Calculated properties

1. amorphous InGaZnO4 (a-InGaZnO4), In atom (with a share of the trapped electrons; neighbours O at 2.08, 2.10 and 2.11 Å; nearest metal In at 2.95 Å; 6.15 Å from the defect) at an O vacancy holding one H (charge -1; as H on metal; the missing O was bonded to 3 In; nearest metals In at 1.9 Å, In at 2.0 Å, In at 2.2 Å, Zn at 3.0 Å and In at 3.1 Å): HSE06 on r2SCAN geometries (remark: such values missed their lab check, which had only other elements; a learned potential made the glass; it may ionize in a larger cell; metals trap two of the electrons, and in HSE06 such forms are almost never as stable as charge +1) quadrupole coupling constant C_Q of ¹¹⁵In 135 MHz, EFG asymmetry parameter η 0.10